Simulation summary

WAlGe (P3212)
functional: r2SCAN meta-GGA
avg. Im ε_inter for λ from 800 to 2500 nm: 13

TlAgMgCl4 (P21/m)
functional: r2SCAN+rVV10
Mg–Cl nearest-neighbor distance: 2.31 Å
Ag–Cl nearest-neighbor distance: 2.56 Å
Tl–Cl nearest-neighbor distance: 3.12 Å

C12H10Br2 (C2/c)
functional: HSE06 hybrid DFT
theoretical direct gap E_g^dir: 3.74 eV
theoretical band gap in the presence of spin-orbit coupling: 3.69 eV

LaRh2Zn2 (I4/mmm)
functional: r2SCAN meta-GGA
real part ε_1 of the complex permittivity for 633 nm light: -1.4
Im(ε) at 633 nm: 22

La2CoPtO6 (P21/c)
functional: r2SCAN+U
C44: 70.5 GPa
C55: 53.6 GPa
C66: 61.2 GPa
C15: 8.5 GPa
C25: 4.1 GPa
C35: -9.2 GPa

MgAs2Se4 (R-3m)
functional: r2SCAN+rVV10
effective mass of electrons in the (001) plane: 0.13 m_0
electron effective mass along [001]: 1.8 m_0

Ba2GaGe (P21/m)
functional: r2SCAN meta-GGA
C46: 6.4 GPa

NaIn2PaBr8 (P2/m)
functional: r2SCAN+SOC
valence-band spin-splitting energy: 0.00 meV
valence-band spin-splitting coefficient α: 0.00 eV Å
conduction-band spin splitting: 0.00 meV
spin-splitting coefficient α_CB: 0.00 eV Å